Computed values

An O atom (bonded to 1 In and 2 Ga; 3.38 Å from the defect) at an O vacancy holding one H (charge -1; as H on metal; the missing O was bonded to 1 In, 1 Ga and 2 Zn; nearest metals Ga at 1.7 Å, Zn at 1.9 Å, In at 2.4 Å, Zn at 2.5 Å and Ga at 3.5 Å) in amorphous InGaZnO<sub>4</sub> quenched at 3 K/ps was studied in HSE06 on r²SCAN geometries (remark: such values missed their lab check; a learned potential made the glass; it may ionize in a larger cell; metals trap two of the electrons, and in HSE06 such forms are almost never as stable as charge +1), where its C_Q (e²qQ/h) of ¹⁷O equals 4.58 MHz.